Calculated properties

* adsorbate-free (100) surface of Si0.5Ge0.5 with p(2×2)-ordered tilted dimers, O atom (bonded to 2 Si of the surface) of reacted RuO4 (split into ORu (on Ge and Si), 2 × O (on Ge and Si) and O (on Si)), 0.82 nm⁻² coverage: r²SCAN on r²SCAN+rVV10 geometries (remark: one random arrangement of the alloy; other products may be lower) ground-state Bader charge of O -1.64 e, Bader charge on core-ionised O, counting the hole's positive charge -0.99 e, adsorbate Bader electron gain in the core-hole state (overstates charge transfer) 0.27